First-principles data

- Ta(110) bearing 0.8 terrace Br per nm², etch step *TaBr4 + *Br → TaBr5(g) (the Ta is an adatom, and takes Br from the terrace), lateral cell area of 1.23 nm²: RPBE//r²SCAN+rVV10 (remark: not checked against measurements) reaction energy including product desorption 3.96 eV
- amorphous In2O3, O atom (bonded to 4 In; 3.14 Å from the defect) at an O vacancy holding two H (charge 0; as two H on metals; the missing O was bonded to 4 In; nearest metals In at 2.1 Å, In at 2.2 Å, In at 2.4 Å, In at 2.9 Å and In at 3.9 Å): r2SCAN (remark: not checked against measurements; a learned potential made the glass; with the core hole its sign may differ) O 1s binding energy shift in the initial-state approximation, relative to the O mean in the pristine film 0.19 eV, defect-induced initial-state shift in the O 1s binding energy of the same atom -0.01 eV
- SiH4 on Ni/Si-terminated NiSi(111) with 1.3 iPr-amd nm⁻² preadsorbed, 1.54 nm² cell, iPr-amd: N,N'-diisopropylacetamidinate: optB88-vdW//rev-vdW-DF2 (remark: the same calculation in rev-vdW-DF2 missed its lab check on clean surfaces; an adsorbed state may be short-lived; the clean surface's cell may differ in width) E_ads − E_ads(clean surface), positive if weaker -0.11 eV
- monoclinic gallium sesquioxide, complex formed by Sn on the Ga site and Ca on the Ga site, charge +1, spin 1/2, on the Ga site with 6 O at a mean 2.00 Å and the Ga site with 6 O at a mean 2.00 Å, about C1 symmetry, nucleus: Sn with 6 O at 2.02 to 2.10 Å, part of the defect, 5.03 Å from the atom with the most spin: HSE06 (remark: the isotropic part lacks core polarization) smallest-magnitude ¹¹⁹Sn A-tensor principal component 2.63 MHz, ¹¹⁹Sn hyperfine A-tensor eigenvalue with the second-largest absolute value 3.52 MHz, principal ¹¹⁹Sn hyperfine coupling constant of largest magnitude 3.57 MHz
- CHCHCHC + O → CCHCHC + OH reaction with all species adsorbed on Rh(100): harmonic transition-state theory on RPBE//rev-vdW-DF2 log10 of the forward reaction rate per site in s⁻¹ at unit coverages and 200 °C 4.8, log10 of the forward reaction rate per site in s⁻¹ at unit coverages and 300 °C 6.2, log10 of the forward reaction rate per site in s⁻¹ at unit coverages and 400 °C 7.2, log10 kb (s⁻¹ per site, unit coverages) at 300 °C 1.9
- reaction Al(C2H5)(Cp)* → Al(C2H5)* + (Cp)* on Al/Cu-terminated η2-CuAl(001) (axes b < c < a): RPBE//rev-vdW-DF2 intrinsic activation energy of the surface step, from the adsorbed reactant 0.04 eV
- C–O bond scission in cyclo[C(CH3)(O)CHCHCHCH]* giving (MeCp)* + O* on Pt(111): harmonic transition-state theory on RPBE//rev-vdW-DF2 200 °C forward rate constant, log10(k/s⁻¹) 1.4, 300 °C forward rate constant, log10(k/s⁻¹) 3.5, 400 °C forward rate constant, log10(k/s⁻¹) 5.0, log10 kb (s⁻¹ per site, unit coverages) at 300 °C 3.2
- titanium diboride (P6/mmm, no. 191), AlB2 prototype, [10-10] tensile loading, all other stresses zero: r2SCAN (remark: not checked against measurements) critical engineering strain εc at peak tensile stress 15 %
- atomic Br adsorbed on Si-terminated TaSi2(10-12) precovered with 7.9 Br per nm², 1.53 nm² cell: rev-vdW-DF2 (remark: the surface itself rearranges; the layer rearranges into a higher form than its reference, and a lower one may exist; an adsorbed state may be short-lived; the layer has a lower arrangement that the search missed; may include a further rebuilding of the surface) net adsorbate charge (Bader partitioning of the electron density) -0.55 e, adsorption-induced work function shift Δφ -0.16 eV, highest harmonic vibrational frequency of the adsorbate 188 cm-1
- ferroelectric o-phase (Pca21) Hf0.5Zr0.5O2 (001) layer between two grounded Mo (110) contacts, 8 cation planes thick, ordered alloy, bcc Mo strained to fit the film, abrupt single-domain model, polarization counted from cubic fluorite, with Pt in place of the metal of the electrode's first plane at its top interface, polarized away from the top interface, planes counted from the interface that the polarization points away from: r²SCAN+rVV10 (remark: not checked against measurements; an electrode reconstructed) local density of states at the Fermi energy in cation plane 7 0.0075 per eV per cation, local density of states at the Fermi energy in cation plane 8 0.16 per eV per cation
- Q³ α-cristobalite SiO2(101) surface (4.9 SiOH nm⁻²), band of the scissor of CH2 bonded to C and N (mixed with the antisymmetric deformation of CH3 bonded to C; 2 modes per cell) at the reacting site after the step O-SiMe3* + SiH2(NEt2)2 → O-SiH2(NEt2)* + SiMe3(NEt2) (earlier: SiMe3(NMe2) binds at O-H and loses NMe2 as HNMe2), lateral cell size 1.6 nm²: rev-vdW-DF2 (remark: not checked against measurements; the product may have lower forms) infrared band strength per cell for out-of-plane polarisation 0.3 km/mol
- monoclinic hafnium(IV) oxide, Os on the Hf site, charge +3, spin 1/2, about C1 symmetry, nucleus: O with 1 Os at 1.96 Å and 2 Hf at 2.14 to 2.16 Å, 1.96 Å from the atom with the most spin: r²SCAN on HSE06 geometries quadrupolar coupling constant χ of oxygen-17 -6.57 MHz, spin density integrated over the atom's Voronoi cell 0.026 electrons
- Mo((CH3)3CN)2Cl2* → Mo((CH3)3CN)Cl2* + (CH3)3CN* on Mo(110) with 14.3 Zn nm⁻² preadsorbed, simulation cell of 1.75 nm² in the surface plane: r²SCAN+rVV10//rev-vdW-DF2 (remark: the same calculation in rev-vdW-DF2 missed its lab check on clean surfaces' barriers; an adsorbed state may be short-lived; the barrier may be far too high, as the top wasn't joined to the reactant; no saddle, as the path falls straight to the products) barrier along the proposed path, relative to the adsorbed reactant 1.06 eV
- amorphous In-Ga-O with In:Ga = 1:5, metal with a share of the trapped electrons at an O vacancy (charge 0): r²SCAN ΔSCF (remark: not checked against measurements; a learned potential made the glass; some sites include a lasting rearrangement of the glass) average Ga 2p chemical shift at 50 gallium sites from the mean gallium binding energy in the defect-free film -0.44 eV, ΔEB(Ga 2p) relative to the Ga average in the defect-free film (minimum of 50 Ga sites) -1.31 eV, Eb(Ga 2p, highest of 50 Ga sites) − Eb(Ga 2p, defect-free film mean) 0.03 eV, 1σ of the Ga 2p CLS (N = 50 sites with Ga as that atom) 0.30 eV, average Ga 2p binding energy shift of the 40 Ga atoms coordinated by 3 O, with respect to the Ga average in the defect-free film -0.46 eV, average Ga 2p binding energy shift of the 10 Ga atoms coordinated by 4 O, with respect to the Ga average in the defect-free film -0.40 eV
- cuprite (red copper oxide), complex formed by a vacant Cu site and Zn on the Cu site, charge 0, atom: O with 3 Cu at 1.86 to 1.87 Å and 1 Zn at 2.02 Å, 1.6 Å from the defect: PBEsol ΔSCF on r²SCAN geometries (remark: such values missed their lab check) O 1s core-level shift relative to the perfect crystal -0.34 eV
- amorphous In-Ga-Zn oxide (In:Ga:Zn = 1:1:2), random atom, defect-free: HSE06 ΔSCF on r²SCAN geometries (remark: not checked against measurements; a learned potential made the glass) O 1s XPS binding-energy shift from the element's mean in the defect-free film (64-site average) -0.04 eV, O 1s chemical shift with respect to the average O 1s binding energy in the defect-free film, lowest of 64 sites -1.02 eV, highest of 64 site-resolved oxygen 1s binding-energy shifts, with the oxygen mean in the defect-free film taken as zero 1.54 eV, 1σ of the O 1s CLS (N = 64 sites) 0.45 eV, ΔEB(O 1s) averaged over the 5 sites with a first coordination shell of 2 Ga and 1 Zn, measured from the mean O value in the film without defects 0.35 eV
- amorphous In-Ga-Zn oxide (In:Ga:Zn = 2:3:1), In atom (bonded to 6 O at 2.01 to 2.59 Å), defect-free, quenched sample 8: LAK on r²SCAN geometries (remark: such values missed their lab check, which had only other elements; a learned potential made the glass) ¹¹⁵In quadrupole coupling C_Q (eQV_zz/h) -253 MHz
- PtSe2/CuBiP2Se6 heterostructure (monolayer on polar monolayer), (√3×√3)R30° on (1×1) supercells, strain on the polar layer, polarization reversed from away from PtSe2 to toward PtSe2: HSE06 on r²SCAN+rVV10 geometries (remark: not checked against measurements) change in the interlayer electrostatic potential offset (mean over PtSe2 atoms minus mean over polar-layer atoms) 0.230 V
- aq. H2O2 oxidation of In(OH)2(H2O)-AsH2 (In-As bond, InAs cluster model), 1 M etchant solution, multistep oxidation mechanism, no additional H₂O modeled explicitly: PBE0-D3(BJ)/SMD//B3LYP-D4 (remark: this method missed its lab check; includes the metal's uptake of water; the metal may hold too few waters) free energy of the In–As bond-breaking transition state TS4 relative to the isolated reactants at 25 °C -223.1 kJ/mol, relative Gibbs energy of the post-reaction complex (25 °C, separated reactants as zero) -245.2 kJ/mol
- V (Im-3m), interstitial B, under 1 bar each of B2H6 and H2, if no compound forms: PBEsol on rescaled r²SCAN geometries (remark: the same calculation in r2SCAN missed its lab check on heats of solution; run without spin, though r2SCAN would give the crystal moments; beyond the dilute limit, so only a formal value) log₁₀ solubility of B (B/host atomic ratio) at 100 °C 4.7, log₁₀ solubility of B (B/host atomic ratio) at 400 °C 5.1, log₁₀ solubility of B (B/host atomic ratio) at 800 °C 5.3
- amorphous In-Zn oxide (In:Zn = 5:1), Zn atom (bonded to 4 O; 3.04 Å from the defect) at an O vacancy (charge 0; the missing O was bonded to 3 In; nearest metals In at 1.8 Å, In at 1.9 Å, In at 2.4 Å, Zn at 3.0 Å and In at 3.8 Å): r2SCAN (remark: such values missed their lab check; a learned potential made the glass) ⁶⁷Zn C_Q -20.4 MHz, quadrupole asymmetry parameter η 0.47
- monoclinic ZrO2 (P21/c), N on O's site next to Sc on Zr's site, charge +1, spin 1/2, on the O site with 3 Zr at a mean 2.09 Å, about C1 symmetry, nucleus: Sc with 6 O at 2.06 to 2.27 Å and 1 N at 2.13 Å, part of the defect, 2.13 Å from the atom with the most spin: PBEsol on HSE06 geometries (remark: not checked against measurements) ⁴⁵Sc quadrupolar coupling constant CQ 22.0 MHz
- scandium trialuminide (Pm-3m, no. 221), L1_2 structure, at 4 GPa hydrostatic pressure, uniaxial tension along [100], other stresses relaxed, stress and strain measured from the pressurized state: r2SCAN (remark: past the first instability in r2SCAN) shortest Al–Al bond length at peak stress among bonds present in the unstrained crystal 2.74 Å, d_max(Al–Al) at peak stress over the neighbour pairs of the undeformed lattice 3.26 Å, minimum Al–Sc distance at maximum stress among atoms that are neighbors in the unstrained crystal 2.74 Å, longest Al-Sc distance at maximum stress among pairs that are neighbours in the undeformed lattice 3.26 Å
- amorphous Ga-Zn oxide (Ga:Zn = 2:1), O atom (neighbours Ga at 1.87 Å (which has 5 O), Zn at 1.87 Å (3 O), Zn at 1.93 Å (4 O)), defect-free, quenched sample 2, 1 eV broadening, energy scale calibrated to ZnO's measured peak: LAK with a full core hole on r²SCAN geometries (remark: not checked against measurements; a learned potential made the glass) σ_peak (O K-edge absorption, 1st of 3 peaks) 0.85 Mb, σ_abs at O K-edge peak 2 of 3 0.82 Mb, O K-edge XANES peak cross-section (peak 3 of 3) 0.59 Mb